First-principles data

According to r²SCAN+rVV10, HfTiSSe3 [P3m1, No. 156] (at 1.5 GPa) has a softest optical mode frequency at q = 0 (negative if unstable) of 31.12 cm-1. At the DFT-PBEsol level, LiScNiSi [F-43m, No. 216] (+2.4% biaxial strain in the (001) plane, other dimensions held) shows a softest optical mode frequency at q = 0 (negative if unstable) of 193.5 cm-1.